Computed values

Heusler Rh2MnGe (space group Fm-3m), (211) surface by DFT (r2SCAN) → electron work function 4.22 eV
Sr3GeS4 (space group Pmn21, no. 31) by hybrid DFT (HSE06) → calculated energy band gap 2.75 eV
HoAgTe2 (space group P-421m) by DD-RSH-CAM (remark: 4f levels left out) → calculated difference between the lowest direct and fundamental band gaps (E_dir − Eg) in DD-RSH-CAM 0.03 eV
ilmenite MgSnO3(11-20) slab by HSE06, as a correction to r2SCAN+rVV10 → HSE06 ionisation potential (IP) 8.97 eV, HSE06 electron affinity 4.41 eV
Ca8La8Co7PdNb8O48 (space group P1, no. 1) by r2SCAN+U → bulk modulus 154 GPa
calcium zinc tin arsenide CaZn7Sn8As16 (space group I-4, no. 82) by HSEsol → magnetization M 0.00 μB per atom
silver lead oxide Ag2PbO2 (space group C2/c, no. 15) by r2SCAN+rVV10 → bulk modulus 55 GPa
strontium lead titanium oxide SrPbTi2O6 (space group Amm2, no. 38), neutral O vacancy by DFT (r2SCAN) → vacancy-induced change in total magnetic moment 0.00 Bohr magnetons
BaHf3N4 (space group P63/mmc) by DFT (r2SCAN) → average volume per atom 13.4 Å³ per atom
MnSnI4 (space group C2/m) by r2SCAN+rVV10 → barrier height for layer gliding 1.14 meV Å⁻², energy barrier for interlayer sliding at the more resistant gap if two exist 1.14 meV Å⁻²
cerium gold antimonide Ce3Au2Sb3 (space group P63/mmc, no. 194), (10-13) face by DFT (r2SCAN) → E_surf 0.92 J/m^2
Sc4Si2N (space group I4/mmm, no. 139) by DFT (r2SCAN) → bulk modulus 108 GPa
alpha-BaZn2As2 (space group Pnma, no. 62) by DFT (r2SCAN) → E_form -0.84 eV atom⁻¹
lanthanum bismuth oxide La10Bi8O27 (space group P1, no. 1) by hybrid DFT (HSE06) → E_form -2.50 eV atom⁻¹
calcium gadolinium beryllium oxide CaGd2BeO5 (space group Pna21, no. 33) by hybrid DFT (HSE06) → calculated direct band gap 5.76 eV
cesium thallium oxide CsTlO2 (space group P63/mmc, no. 194) by DFT (r2SCAN) → splitting between the top two valence bands at the VBM 0.24 eV